Calculated properties

r²SCAN + Boltzmann transport with a constant relaxation time gives CuSe in Cmcm (r2SCAN structure, axes a < b < c) (remark: this method missed its lab check on Hall coefficients for a constant mean free path; a component's sign depends on the scattering that is assumed; so anisotropic that a polycrystal's value can lie far from the mean) a weak-field ordinary Hall coefficient at 295 K with the magnetic field along the a axis of -0.473 ×10⁻¹⁰ m³/C, an ordinary Hall coefficient R0 at 295 K in a weak field parallel to b (negative for electron-like carriers) of 6.61 ×10⁻¹⁰ m³/C, a low-field ordinary Hall coefficient RH at 295 K for B ∥ c of 7.91 ×10⁻¹⁰ m³/C and a directionally averaged low-field Hall coefficient R0 at T = 295 K of 4.68 ×10⁻¹⁰ m³/C.

r²SCAN + spin-orbit coupling + Boltzmann transport with a constant mean free path predicts that LiCu2Sn in P6_3/mmc, No. 194 (r2SCAN structure) (remark: the same calculation in r2SCAN missed its lab check) has a weak-field ordinary Hall coefficient at 295 K with the magnetic field along the a axis of 2.11 ×10⁻¹⁰ m³/C, a low-field ordinary Hall coefficient RH at 295 K for B ∥ c of 3.23 ×10⁻¹⁰ m³/C and a directionally averaged low-field Hall coefficient R0 at T = 295 K of 2.48 ×10⁻¹⁰ m³/C.